First-principles data

amorphous InGaZnO4, Zn atom (bonded to 5 O; 2.66 Å from the defect) at interstitial H (charge -1; as a hydroxyl; nearest metals Ga at 2.3 Å, Ga at 2.4 Å, Zn at 2.4 Å, In at 2.6 Å and Zn at 2.7 Å) by HSE06 on r2SCAN geometries (remark: such values missed their lab check; a learned potential made the glass; it may ionize in a larger cell; metals trap two of the electrons, and in HSE06 such forms are almost never as stable as charge +1; includes a lasting rearrangement of the glass) => quadrupole coupling C_Q of ⁶⁷Zn 22.7 MHz